DFT results

crystal	system	method	remark	transition-state energy relative to the separated reactants [eV]	energy barrier with respect to the adsorbed state [eV]	ΔEr for forming the adsorbed products from the non-interacting reactants [eV]	reaction energy between isolated reactants and isolated products [eV]
amorphous SiO2 with 4.1 OH per 100 Å² of surface	reaction O-H* + Ru(EtCp)2 → O-Ru(EtCp)* + EtCpH (Ru(EtCp)2 = bis(ethylcyclopentadienyl)ruthenium) at a full inhibitor layer of (3-aminopropyl)triethoxysilane (bound by APTES + H* → SiC7H18NO2* + C2H6O; 1.4 per nm²), less one molecule per cell,, 1.45 nm² supercell	ωB97M-V//r2SCAN+rVV10	not checked against measurements; one patch of a glass that a learned potential made; the slab has a lower form	1.46	2.76	0.45	1.96